YScAu2Ga2 [P-3m1, #164]
functional: optB88-vdW
remark: doubtful: it includes the strain energy of another functional's geometry
energy of formation: -0.82 eV per atom

EuHg [Pm-3m, #221]
functional: DFT (PBEsol)
energy of formation: -0.64 eV per atom